Computed values

Sr₃Sn₂GeF₁₈ (R32) by HSE06 -> formation energy referenced to the P312 phases of SrSnF₆ and SrGeF₆ 2.564 meV atom⁻¹